near-interface H_i at the GaN(0001)/Al2O3 interface, a-Al2O3/GaN(000-1) (N face) interface 2, 4.6 Å into the a-Al2O3, 1 O bonded at q = +1, 1 Al bonded at q = -1 by HISS (remark: one site in one model; its depth differs with its charge; the same calculation in HSE06 missed its lab check) → thermodynamic charge-state transition energy (+1/-1) from the valence band top of GaN 3.34 eV
F on O's site in a stack of orthorhombic Hf0.5Zr0.5O2 between W(001) electrodes with 6.0 more O per nm², at interface 1, 2.4 Å away from the last atomic plane of the electrode, bonded to 1×W and 2×Zr, 7.5×10¹³ cm⁻² by hybrid DFT (HSE06) (remark: one site in one model) → ΔN_Bader of the electrode due to the defect (positive for electrons gained) 0.49, qB(F), the net Bader charge -0.80 e
S adatom on clean NiAl(110), at an adsorbate coverage of 1.08 per square nanometre by r2SCAN+rVV10 → shortest interfacial S-Al bond, adsorbate S to substrate Al 2.43 Å, shortest interfacial S-Ni bond, adsorbate S to substrate Ni 2.25 Å
hydrogenated amorphous silicon carbide (a-SiC:H, 42 at.% H, Si40C44H60 cell), one H2O molecule, at one cell's bottleneck, in a ring of 9 Si and 9 C atoms, centred 1.56 Å from the nearest atom of the undisturbed glass, closest contact H to H 1.46 Å, at the transition state by r2SCAN+rVV10 (remark: the glass is a bond-switching model; a lower path may be missing) → 7th highest harmonic frequency of the guest (host atoms fixed) 350 cm⁻¹, 8th highest harmonic frequency of the guest (host atoms fixed) 240 cm⁻¹
clean copper (111) surface, reaction AlMe2(OiPr) → C5H12AlO* + H* (by C-H scission; AlMe2(OiPr) = isopropoxodimethylaluminium) at a full inhibitor layer of butanethiol (bound by BuSH → C4H9S* + ½ H2; 6.1 per nm²), less one molecule per cell,, lateral cell area: 1.48 nm² by r2SCAN+rVV10 (remark: not checked against measurements; an unconfirmed saddle; the inhibitors move aside, over an unknown barrier) → ETS relative to the separated reactants 0.60 eV, ETS − EIS, with the adsorbed state as initial state (IS) 1.50 eV, ΔE‡ shift of the TS level by the inhibitor (inhibited − uninhibited, best site on each) 1.35 eV
Janus 2H MoSSe monolayer (no substrate) with substitutional C_Se by hybrid DFT (HSE06) → stable charge state at midgap Fermi level 0.00 e, highest thermodynamically stable charge state 0.00 e, most negative stable charge state -1 e
gas-phase ion-pair formation e⁻ + In(CH2SiMe3)Cl2 → In(CH2SiMe3)Cl⁺ + Cl⁻ + e⁻ by r2SCAN-D4//ωB97X-D3(BJ) (remark: not checked against measurements) → thermodynamic threshold energy at 0 K 6.96 eV
a free-standing (112) film of 8 cation layers cut from tetragonal (P42/nmc) Hf0.5Zr0.5O2, indexed on a 3.6 × 3.6 × 5.2 Å cell, Hf and Zr in alternate planes, with 3 × (O added as a peroxide) on each face per 37 Å² cell by one-shot HSE06 on r2SCAN+rVV10 orbitals and geometries (remark: not checked against measurements; it may have no barrier to the lower form; only metastable) → E_surf (mean of both faces, relative to the crystal and free O2 at 0 K) 2.21 J m-2, energy with respect to the bulk monoclinic (P21/c) phase and isolated O2 at 0 K 758.1 meV per cation
a-In–Ga–Zn–O with cation ratio In:Ga:Zn = 4:1:1, O atom (neighbours Ga at 1.80 Å (which has 4 O), Ga at 1.92 Å (5 O), In at 2.11 Å (5 O); 3.92 Å from the defect) at interstitial H (charge -1; as H on metal; nearest metals In at 1.8 Å, Zn at 2.1 Å, In at 2.6 Å, Zn at 2.8 Å and In at 3.0 Å) by LAK ΔSCF on r2SCAN geometries (remark: not checked against measurements; a learned potential made the glass; usually not the lowest form at this charge; without the cell's charged background, about 0.2 eV higher per unit of positive charge) → O 1s core-level shift (CLS) from the mean O binding energy in the pristine film 0.07 eV
clean tungsten (110) surface, reaction PhNMe2 → C8H10N* + H* (by C-H scission; PhNMe2 = N,N-dimethylaniline), lateral cell area: 1.13 nm² by optB88-vdW//r2SCAN+rVV10 (remark: not checked against measurements) → ΔE, separated reactants → adsorbed products -3.47 eV
SnO2 [P42/mnm], slip by [10-1] on (101), between atomic planes 1.03 Å apart by HSE06 on r2SCAN geometries (remark: not checked against measurements) → γ_usf, relaxed parallel as well as perpendicular to the slip plane 3206 mJ/m²
oxygen vacancy in amorphous Ga2O3, realization no. 4 of the 180-atom cell by HSE06 + transition-state theory with r2SCAN prefactors (remark: a learned potential made the glass; not checked against measurements; corrected for the glass's own relaxation; a lower path may be missing) → lg(D / cm² s⁻¹) at 100 °C, Fermi level at EC, with trapping at charge 0 -30.4, lg(D / cm² s⁻¹) at 200 °C, Fermi level at EC, with trapping at charge 0 -24.0, lg(D / cm² s⁻¹) at 300 °C, Fermi level at EC, with trapping at charge 0 -19.9, lg(D / cm² s⁻¹) at 400 °C, Fermi level at EC, with trapping at charge 0 -17.0
*COOH → *COH + *O over Pt(111) by optB88-vdW//rev-vdW-DF2 (remark: not checked against measurements) → ΔE_rxn (species adsorbed separately) 0.64 eV
freestanding ZrO2 membrane with (001) faces and 6 cation layers, derived from the monoclinic P21/c polymorph, p(2×1) cell, clean slab by r2SCAN+rVV10 (remark: not checked against measurements; the k-mesh can miss a band edge) → EA (bulk band edge, mean of both faces) 4.16 eV
Al at the (11-24)[1-100] symmetric tilt grain boundary in hcp Ru, one solute atom per 0.65 nm² by DFT (r2SCAN) (remark: only its sign was checked against measurements; the host has moments that may be an artifact) → Rice-Wang embrittlement energy per solute atom, signed negative for embrittlers and positive for cohesion enhancers, solute at its lowest-energy site on either fracture surface -0.89 eV, change in the Griffith work of interfacial separation due to the solute (most stable site on either fracture surface) -0.22 J m-2
GaAs, Sb replacing As, BTE-RTA at 300 K, neutral defect density of 1e20 cm^-3 by HSE06 (partly with r2SCAN force constants) + T-matrix and Boltzmann transport (remark: the same calculation in r2SCAN missed its lab check) → cut-off frequency below which phonon modes account for 50% of the lattice heat conduction 1.7 THz, Λph at 50% cumulative κph 210 nm
Cl substituting for one Zr atom at a depth of 1.1 Å in Si-terminated ZrSi2(021), axes c < a < b, Cl relaxes off the site by RPBE on rescaled rev-vdW-DF2 geometries (remark: the same calculation in rev-vdW-DF2 missed its lab check on pure metals; metastable, as the impurity lies over 1 eV lower away from the site) → substitution energy ΔE_sub (Cl source: HCl gas minus 0.5 H2, Zr sink: solid Zr) 6.09 eV, segregation energy ΔE_seg referenced to a like site 4.6 Å beneath the surface (negative values favour this site) 0.33 eV
a-In–Ga–Zn–O with cation ratio In:Ga:Zn = 2:3:1, Ga atom (bonded to 4 O; 3.99 Å from the defect) at an O vacancy holding one H (charge +1; as H on metal; the missing O was bonded to 2 In, 1 Ga and 1 Zn; nearest metals Ga at 1.8 Å, In at 2.1 Å, Zn at 2.5 Å, In at 2.5 Å and In at 3.6 Å) by DFT (r2SCAN) (remark: such values missed their lab check; a learned potential made the glass) → ⁷¹Ga quadrupolar coupling constant C_Q -19.7 MHz, EFG asymmetry parameter η 0.25
alpha-quartz SiO2 [P3221], P on Si's site next to a vacancy of O, charge 0, spin 1/2, about C1 symmetry, nucleus: Si with 3 O at 1.64 Å, with the most spin by PBEsol on HSE06 geometries → integrated spin magnetization in the atom's Voronoi volume 0.389 electrons
wurtzite AlN alloyed with Mg and Zr at 8.33% and 8.33% of the cation sites, respectively, relaxed lattice parameters and positions (zero stress), one Al40Mg4Zr4N48 SQS, no configurational averaging by DFT-LDA (remark: the same calculation in r2SCAN+rVV10 missed its lab check) → kt² 12.9 %
gaseous SeOF4, name: tetrafluorooxoselenium by ωB97M-V//ωB97X-D3(BJ) → F 2p contribution to the orbital occupied by the extra electron at the optimized anion geometry 55 %, Se 4s contribution to the orbital occupied by the extra electron at the optimized anion geometry 22 %, Se 4p contribution to the orbital occupied by the extra electron at the optimized anion geometry 15 %, O 2p contribution to the orbital occupied by the extra electron at the optimized anion geometry 4 %, r_rms of the extra electron's orbital in the relaxed anion 1.7 Å
two-atom system of uncharged Cu and Ir in free space, lowest electronic state identified by scalar-relativistic r2SCAN → energy gap between the two lowest electronic configurations found at 1.2 Å 0.52 eV, energy gap between the two lowest electronic configurations found at 1.3 Å 0.51 eV, energy gap between the two lowest electronic configurations found at 1.4 Å 0.39 eV, energy gap between the two lowest electronic configurations found at 1.5 Å 0.16 eV, energy gap between the two lowest electronic configurations found at 1.6 Å 0.03 eV, energy gap between the two lowest electronic configurations found at 1.8 Å 0.18 eV
bond-breaking step HCOOH* → CHOH* + O* on chlorine-precovered rhodium (111), 6.0 Cl nm⁻², simulation cell of 1.01 nm² in the surface plane by r2SCAN+rVV10//rev-vdW-DF2 (remark: not checked against measurements; the slab's lower magnetic state isn't used) → ΔE_rxn (species adsorbed separately) 0.84 eV
the reaction MoO2I2* → MoO2I* + I* on Mo(110) precovered with 10.7 O per nm², 1.12 nm² cell by harmonic transition-state theory on r2SCAN+rVV10//rev-vdW-DF2 (remark: the same calculation in rev-vdW-DF2 missed its lab check on clean surfaces' barriers; the layer rearranges into a higher form than its reference, and a lower one may exist; it may split as it lands; the layer has a lower arrangement that the search missed; the barrier may be far too high, as the path may not begin at the reactant's lowest pose; no saddle was found on the path) → decadic logarithm of the forward rate coefficient in s⁻¹ at 200 °C 8.5, decadic logarithm of the forward rate coefficient in s⁻¹ at 300 °C 9.4, decadic logarithm of the forward rate coefficient in s⁻¹ at 400 °C 10.0